{"compound": "RuSi (ruthenium monosilicide)", "space_group": "Pm-3m, No. 221", "system": "tungsten diffusion via vacancies, at a Si lattice site with a paired Si vacancy, rich limits bounded by the pure elements or by spontaneously forming vacancies, no competing compounds included", "method": "DFT (r2SCAN)", "remark": "this method missed its lab check; may not be converged with the cell's size; an upper bound; diffusion in real samples may be far faster", "activation energy of diffusion with equilibrium vacancies (Ru-rich) [eV]": 3.42, "activation energy of diffusion with equilibrium vacancies (Si-rich) [eV]": 3.69}
{"compound": "α-alumina", "system": "zirconium–zirconium complex (Zr_Al–Zr_Al), charge +1, spin 1/2, about D3 symmetry, nucleus: Al with 6 O at 1.83 to 2.01 Å, 3.51 Å from the atom with the most spin, mean of 6 alike", "method": "r²SCAN on HSE06 geometries", "remark": "the isotropic part lacks core polarization", "isotropic ²⁷Al hyperfine coupling a [MHz]": 2.15, "axial ²⁷Al hyperfine coupling b (A∥ = a + 2b) [MHz]": 0.37}
{"compound": "the reaction MoCl5* → MoCl4* + Cl* on Mo(321) precovered with 10.8 H per nm²", "system": "1.11 nm² cell", "method": "harmonic transition-state theory on r²SCAN+rVV10//rev-vdW-DF2", "remark": "the same calculation in rev-vdW-DF2 missed its lab check on clean surfaces' barriers; the saddle has no imaginary mode on a rigid slab; the layer rearranges into a higher form than its reference, and a lower one may exist; any barrier to entering the layer is left out; may be too fast, as any rise to the separated fragments isn't counted; further bonds break past the saddle", "log10 of the reaction probability per collision from the gas (300 °C, if the layer doesn't block it)": 0.0}
{"compound": "ZrSiO4", "space_group": "I41/amd", "system": "interstitial Mn", "method": "r²SCAN with HSE06 band edges", "remark": "a lower state may be missing; less sure for a partly filled d or f shell; the carriers may be the host's own; a charge may not be stable; the host's gap may be too narrow", "transition level above valence band (0/-3) [eV]": 5.92, "transition level below conduction band (0/-3) [eV]": 0.53}
{"compound": "CH4 adsorbed on GaN(10-10), with one F on each top Ga and one H on each top N", "system": "coverage 1.01 per nm², intact", "method": "r²SCAN+rVV10", "deformation energy of the surface [eV]": 0.00, "deformation energy of the adsorbate [eV]": 0.01, "interaction energy of the deformed adsorbate and surface [eV]": -0.25, "nonlocal dispersion term of the adsorption energy [eV]": -0.12, "zero-point energy change on adsorption [eV]": 0.04, "highest harmonic wavenumber of the adsorbate [cm-1]": 3142}
{"compound": "V2AlC (vanadium aluminum carbide)", "space_group": "P63/mmc, No. 194", "system": "Mn+1AXn (MAX) phase, pulled along [10-10], remaining stress components fully relaxed", "method": "DFT (r2SCAN)", "transverse strain (perpendicular to the load and to [-12-10], at 15% tensile strain) [%]": -4.6, "transverse strain (perpendicular to the load and to [-12-10], at 17.5% tensile strain) [%]": -5.3, "transverse strain (perpendicular to the load and to [-12-10], at 20% tensile strain) [%]": -6.0, "transverse strain (perpendicular to the load and to [-12-10], at 22.5% tensile strain) [%]": -6.7, "transverse strain (perpendicular to the load and to [-12-10], at 25% tensile strain) [%]": -7.4, "transverse strain (perpendicular to the load and to [-12-10], at 27.5% tensile strain) [%]": -8.3}
{"compound": "a 5-atom Mn cluster on monolayer MoTe2", "system": "lowest form found, unreacted with the surface", "method": "r²SCAN+rVV10", "remark": "this method missed its lab check; rests on an intact structure that is metastable against reacting with the surface", "binding energy per atom against free atoms (positive if bound) [eV]": 1.66, "energy to split into adsorbed clusters of 3 and 2 atoms [eV]": 0.67}
{"compound": "adsorbed Au monomer on compressively strained Pt(111) (3%, biaxial)", "method": "transition-state theory on PBEsol", "remark": "not checked against measurements; the adatom is partly embedded, or the surface buckles under it; probably depends on the cell's size; the prefactor is assumed, and may be tenfold off", "rate per path of hopping in the easiest direction (25 °C) [s⁻¹]": 1.6e+10, "rate per path of hopping in the easiest direction (100 °C) [s⁻¹]": 6.7e+10, "rate per path of hopping in the easiest direction (250 °C) [s⁻¹]": 3.7e+11}
{"compound": "gaseous butylamine (BuNH2)", "system": "C atom (bonded to 2 H and 2 C; C-C 1.52 to 1.53 Å), gas phase, single molecule", "method": "CCSD(T) with a fixed core hole on r²SCAN+rVV10 geometries", "core-level C 1s binding-energy shift (relative to C bonded to 4 H in gaseous CH4) [eV]": -0.45}
{"compound": "free-standing defect-free graphene with one Cr adatom, at 2% biaxial tensile strain", "system": "at its adsorption site", "method": "r²SCAN+rVV10", "Bader charge of Cr [e]": 0.33, "shortest Cr-C distance [Å]": 2.39}
{"compound": "zinc-blende GaP", "space_group": "F-43m", "system": "S on P's site next to S on P's site, charge +1, spin 1/2, about C2v symmetry, nucleus: P with 4 Ga at 2.36 Å, 5.97 Å from the atom with the most spin, mean of 4 alike", "method": "PBEsol on HSE06 geometries", "remark": "this charge is never the stable one; the isotropic part lacks core polarization; in a test radical the isotropic part was over 25% off the all-electron value", "isotropic ³¹P hyperfine coupling a [MHz]": 44.3, "axial ³¹P hyperfine coupling b (A∥ = a + 2b) [MHz]": 2.02}
{"compound": "pristine (110) facet of rutile-type SnO2", "system": "Mo atom (in F5Mo; bonded to 5 F, and to O of the surface) of reacted MoF6 (split into F5Mo (on O and Sn) and F (on Sn)), at a coverage of 0.78/nm²", "method": "r²SCAN on r²SCAN+rVV10 geometries", "remark": "other products may be lower", "Bader charge of Mo (ground state) [e]": 3.10}
{"compound": "ordered Mg0.5Zn0.5O", "space_group": "Pmc21, No. 26", "system": "zinc-site cerium, ordered alloy", "method": "hybrid DFT (HSE06)", "remark": "not checked against measurements", "zero phonon line (electron capture at charge +2) [eV]": 2.03, "relaxation energy (electron capture at charge +2) [eV]": 1.09, "mean phonon energy (electron capture at charge +2) [meV]": 77, "lower bound on the Huang Rhys factor (electron capture at charge +2)": 14.1, "classical barrier to nonradiative capture (electron capture at charge +2) [eV]": 0.21, "emission peak if radiative (electron capture at charge +2) [eV]": 0.95}
{"compound": "Mo2C (dimolybdenum carbide)", "space_group": "Pbcn, No. 60", "system": "indium diffusion via vacancies, Mo-site substitution plus Mo vacancy, a < c < b cell convention", "method": "optB86b-vdW on r²SCAN geometries", "remark": "the same calculation in r2SCAN missed its lab check", "activation energy of diffusion at a fixed vacancy concentration [eV]": 2.46}
{"compound": "interfacial Mg in the Ir(111)/Ti-TiN(111) coincidence interface (Ti-terminated TiN)", "system": "A = 1.02 nm² per solute, coincidence lattice of 16:13 surface meshes, azimuthal rotation 13.9°, TiN strained by 0.8% and 0.8%", "method": "DFT (r2SCAN)", "remark": "not checked against measurements; an idealized interface, with no sites tried inside the TiN; the conductor would break within itself first", "free-surface segregation energy from a substitutional site in bulk Ir (negative if bound) (solute on the TiN fracture surface) [eV]": 0.57}
{"compound": "interstitial-type O defect near the boundary of non-crystalline ZrO2 on non-crystalline Al2O3", "system": "in amorphous Al2O3, 1.5 Å from interface 1, coordinated by 1 Al and 3 Zr in charge state +2 and by 3 Al and 1 Zr in charge state -2", "method": "DFT (r2SCAN)", "remark": "one site in one model; a metastable level in HSE06; the glass itself may hold the carrier; the defect moves or rebonds away from this site; its depth differs with its charge; the same calculation in HSE06 missed its lab check", "transition level above valence band of amorphous ZrO2 (+2/+1) [eV]": 0.70}
{"compound": "ordered Hf0.5Zr0.5O2", "space_group": "Pc, No. 7", "system": "magnesium–fluorine complex (Mg_Hf–F_O), polar orthorhombic phase, Hf and Zr in alternate (001) planes, charge 0, spin 1/2, on the O site with 1 Hf and 2 Zr at a mean 2.11 Å, about C1 symmetry, nucleus: Mg with 6 O at 2.09 to 2.34 Å and 1 F at 2.28 Å, part of the defect, 2.1 Å from the atom with the most spin", "method": "hybrid DFT (HSE06)", "remark": "this charge is never the stable one; the isotropic part lacks core polarization", "isotropic ²⁵Mg hyperfine coupling a [MHz]": 2.90, "axial ²⁵Mg hyperfine coupling b (A∥ = a + 2b) [MHz]": -0.24}
{"compound": "adsorbed CH2CH → adsorbed CH2C + adsorbed H on θ-CuAl2(101) with Al/Cu termination", "method": "harmonic transition-state theory on r²SCAN+rVV10//rev-vdW-DF2", "remark": "the same calculation in rev-vdW-DF2 missed its lab check on barriers; the surface itself rearranges", "log10 of the forward rate constant in s⁻¹ (200 °C)": -3.6, "log10 of the forward rate constant in s⁻¹ (300 °C)": -0.7, "log10 of the forward rate constant in s⁻¹ (400 °C)": 1.4, "log10 of the backward rate constant in s⁻¹ (300 °C, per site at unit coverages)": 3.5}
{"compound": "GaF3(s)", "space_group": "R-3c", "system": "etch reaction GaF3(s) + en(g) → GaF3(en)(g) (en = ethylenediamine)", "method": "RPBE//r²SCAN+rVV10", "remark": "only r2SCAN+rVV10 has a lab check's verdict", "overall reaction energy per atom removed [eV]": -0.29}
{"compound": "reaction HCl* → Cl* + H* on Si-terminated MnP-type RhSi(011) (axes b < a < c) precovered with 8.8 Cl per nm²", "system": "surface cell area 1.58 nm²", "method": "harmonic transition-state theory on RPBE//rev-vdW-DF2", "remark": "the saddle has no imaginary mode on a rigid slab; any barrier to entering the layer is left out", "log10 of the reaction probability per collision from the gas (300 °C, if the layer doesn't block it)": -13.9}
{"compound": "Si", "space_group": "Fd-3m", "system": "interstitial K at the 90° Shockley partial, Burgers vector 1/6⟨112⟩, line along ⟨110⟩, glide plane (111), core structure: glide set, with the single-period reconstruction, one defect per 15.4 Å of line", "method": "HSE06 on r²SCAN geometries", "remark": "not checked against measurements", "most stable charge state (at the core, Fermi level at mid-gap) [e]": 1, "most stable charge state (in the bulk, Fermi level at mid-gap) [e]": 1, "transition level above the bulk valence band (+1/-1, in the bulk) [eV]": 0.87}
{"compound": "surface reaction O2(ads) → 2 O(ads) on Ir(211) with 1.6 preadsorbed EtCp ligands per nm²", "system": "surface cell area 1.82 nm²", "method": "optB88-vdW//rev-vdW-DF2", "remark": "the same calculation in rev-vdW-DF2 missed its lab check on clean surfaces' barriers; no saddle was found on the path; the clean surface's cell may differ in width", "energy of the proposed path's top less that on the clean surface, both relative to the gas [eV]": -0.13}
{"compound": "amorphous In-Ga-Zn oxide (In:Ga:Zn = 2:1:2)", "system": "O atom (bonded to 3 In; 3.48 Å from the defect) at an O vacancy holding one H (charge -1; as H on metal; the missing O was bonded to 1 In, 1 Ga and 1 Zn; nearest metals Ga at 1.5 Å, Zn at 1.9 Å, In at 2.0 Å, Zn at 3.4 Å and Zn at 3.7 Å)", "method": "HSE06 on r²SCAN geometries", "remark": "such values missed their lab check; a learned potential made the glass; it may ionize in a larger cell; metals trap two of the electrons, and in HSE06 such forms are almost never as stable as charge +1", "quadrupole coupling C_Q of ¹⁷O [MHz]": 4.19}
{"compound": "Al (aluminum)", "space_group": "Fm-3m, No. 225", "system": "potassium diffusion via vacancies, substituting for Al, as a complex with a vacant Al site", "method": "RPBE on r²SCAN geometries", "remark": "not checked against measurements", "migration barrier (in all three dimensions) [eV]": 0.86, "top of the highest hop in which the guest moves (above the lowest guest-vacancy pair) [eV]": 0.86, "solute-vacancy binding energy (positive if they attract) [eV]": 0.79}